Calculated properties

HSEsol gives Sn5Ge7 (P-4m2, no. 115) a DOS near EF (about ±0.4 eV) of 0.057 states/eV per atom.

optB88-vdW gives Mg3PdAu5Zn3 (Imm2) (remark: doubtful: it includes the strain energy of another functional's geometry) a mixing energy relative to MgPd2Zn and MgAu2Zn in the I4/mmm structure of 0.321 meV per atom.

MGGAC gives the MgCdSSe (100) surface (Pmn21, no. 31) (6.2 Å thick layer) an electron affinity of 3.14 eV.

HISS gives the (110) surface of Pd7SnP2 (Fmmm) (4.0 Å film) (remark: doubtful) a DOS near EF (about ±0.2 eV) of 0.370 states/eV per atom.